Computed values

compound; symmetry; functional; heat of formation [eV per atom]
CaCrSiO5; C2/c, #15; r2SCAN+U; -2.88